Task: estimate the DD-RSH-CAM result for a vanadium atom occupying an Y lattice site in YAl3N4 [Cm, no. 8] (ordered alloy).
Answer: nearest-neighbour V–N distance, charge state +2 1.77 angstrom, off-center distance of the V dopant, charge state +2 0.04 angstrom, nearest-neighbour V–N distance, charge state +1 1.83 angstrom, off-center distance of the V dopant, charge state +1 0.02 angstrom, nearest-neighbour V–N distance, charge state 0 1.93 angstrom and off-center distance of the V dopant, charge state 0 0.02 angstrom